Calculated properties

1. amorphous SiOC (9 at.% C, no H, modeled as Si$_{42}$C$_{10}$O$_{64}$), one HF molecule, site of lowest insertion energy in one supercell, nearest atom of the unperturbed glass 2.59 Å from its center, tightest contact H–O 1.71 Å: rev-vdW-DF2 on r2SCAN+rVV10 geometries (remark: not checked against measurements; the glass is a bond-switching model; for the intact gas, which may also react with the glass) solution energy (from the free gas, negative if bound) -0.47 eV
2. amorphous In-Ga-Zn oxide (In:Ga:Zn = 1:4:1), In atom (bonded to 5 O; to 6 O without the defect; 2.61 Å from the defect) at an O vacancy (charge +2; the missing O was bonded to 2 In and 1 Ga; nearest metals Ga at 2.2 Å, In at 2.5 Å, In at 2.6 Å, Ga at 3.1 Å and In at 3.4 Å): r²SCAN (remark: such values missed their lab check, which had only other elements; a learned potential made the glass) quadrupole coupling C_Q of ¹¹⁵In -86 MHz, field-gradient asymmetry η 0.57
3. Cu_5 cluster on monolayer WS$_2$, lowest-energy structure lying parallel to the surface: r2SCAN+rVV10 (remark: the flat form isn't level) shortest Cu-Cu distance within the cluster 2.34 Å, shortest distance to a surface S atom 2.21 Å, net Bader charge on the cluster 0.56 e, net Hirshfeld spin moment on the cluster 0.6 μB, adhesion energy against the free cluster frozen in this shape (positive if bound) 3.01 eV
4. two-atom system of uncharged Sr and Ag in free space, lowest-lying state found, classical elastic scattering, repulsive part of the interaction, vs. relative kinetic energy: scalar-relativistic r2SCAN (remark: not checked against measurements) momentum-transfer cross section (at 100 eV) 4.82 Å², momentum-transfer cross section (at 300 eV) 3.09 Å², momentum-transfer cross section (at 1000 eV) 1.77 Å², momentum-transfer cross section (at 3000 eV) 0.927 Å²
5. Si$_2$N$_2$O (Cmc2$_1$), Va$_{\mathrm{Si}}$–Va$_{\mathrm{O}}$ pair, charge 0, spin 1, about C1 symmetry, nucleus: Si with 1 O at 1.64 Å and 3 N at 1.71 to 1.74 Å, 4.55 Å from the atom with the most spin: HSE (remark: the ground state is unsure; the isotropic part lacks core polarization) isotropic ²⁹Si hyperfine coupling a 9.26 MHz, axial ²⁹Si hyperfine coupling b (A∥ = a + 2b) -0.97 MHz
6. Mo(OH)Cl$_2$* → MoCl$_2$* + OH* on the Mo/N-terminated β-Mo$_2$N(001) surface: RPBE//rev-vdW-DF2 activation barrier from the adsorbed reactant 0.55 eV
7. 4H-SiC (P63mc) with B on 2.08% of the Si sites (1.0×10²¹ cm⁻³), periodic array of neutral dopants, site beside 4 C (hexagonal), at the undoped r2SCAN lattice, site symmetry 3m, no spin-orbit coupling: r²SCAN (remark: not checked against measurements; another form is close in energy, and other methods may prefer it) Fermi level below the valence band edge (undoped host with as many holes in rigid bands) 0.163 eV, density of states at the Fermi level (undoped host with as many holes in rigid bands) 9.3e+21 per eV per cm³
8. thermal ALD of Ru on Ru(0001) from Ru(CH2CHCHCH2)(CO)3, then O3, doses: 10 Pa for 2 s then 100 Pa for 10 s, with 5 s purges: a mean-field microkinetic model on r2SCAN+rVV10//rev-vdW-DF2 (worse than guessing on published processes) (remark: this model missed its lab check; the precursor already loosens a ligand as it lands; the model has no sink for the precursor's carbon, so any that stays limits growth; self-limited growth) net Ru growth per cycle (200 °C) 3.7 atoms/nm², net Ru growth per cycle (300 °C) 4.0 atoms/nm², net Ru growth per cycle (400 °C) 4.2 atoms/nm²
9. amorphous In-Ga-Zn oxide (In:Ga:Zn = 1:3:2), O atom (bonded to 1 In, 1 Ga and 2 Zn; to 1 Ga and 2 Zn without the defect; 3.69 Å from the defect) at an O vacancy holding one H (charge -1; as H on metal; the missing O was bonded to 2 Ga and 1 Zn; nearest metals Zn at 1.9 Å, Ga at 2.0 Å, Ga at 2.7 Å, Ga at 3.2 Å and In at 3.4 Å): r²SCAN (remark: not checked against measurements; a learned potential made the glass; metals trap two of the electrons, and in HSE06 such forms are almost never as stable as charge +1; without the cell's charged background, about 0.2 eV higher per unit of positive charge; with the core hole its sign may differ) initial-state O 1s binding-energy shift (relative to its element's mean in the defect-free film) -0.42 eV, initial-state O 1s binding-energy shift (relative to the same atom without the defect) 0.01 eV
10. Heusler Ni2ZrGa (Fm-3m), r2SCAN structure: GGA-PBEsol (remark: the lattice has imaginary phonons at 295 K in one or more functionals) ballistic conductance per area (across the (001) plane) 0.701 ×10¹⁵ S/m², ballistic conductance per area (across the (110) plane) 0.751 ×10¹⁵ S/m², ballistic conductance per area (across the (111) plane) 0.808 ×10¹⁵ S/m²
11. a perfect crystal of CsCl-type IrAl, pulled normal to (111) at 0 K with the lateral lattice held and no shear, in its smallest cell, which allows no slip, tension positive: GGA-PBEsol normal stress (at 18% strain) 33.4 GPa, normal stress (at 21% strain) 34.5 GPa, normal stress (at 24% strain) 35.2 GPa, normal stress (at 27% strain) 35.5 GPa, normal stress (at 30% strain) 35.7 GPa, normal stress (at 30.75% strain) 35.7 GPa
12. a-HfO$_2$ slab with 6.7 surface OH per nm², reaction [C4H9O3P]H* + Hf(MeCp)2Me(OMe) → [C4H9O3P]Hf(MeCp)2(OMe)* + CH4 (Hf(MeCp)2Me(OMe) = methoxo(methyl)bis(methylcyclopentadienyl)hafnium) at a full inhibitor layer of butylphosphonic acid (bound by BuPO3H2 + OH* → PC4H10O3* + H2O; 3.3 per nm²), less one molecule per cell,, in-plane cell area 1.19 nm², pressure of the gas 10 Pa: transition-state theory on optB88-vdW//r2SCAN+rVV10 (remark: not checked against measurements; an unconfirmed saddle; one patch of a glass that a learned potential made; with estimated vibrations) log10 of the net rate per site in s⁻¹, ignoring competing reactions (150 °C) 0.7, log10 of the net rate per site in s⁻¹, ignoring competing reactions (250 °C) 1.8, log10 of the net rate per site in s⁻¹, ignoring competing reactions (350 °C) 1.3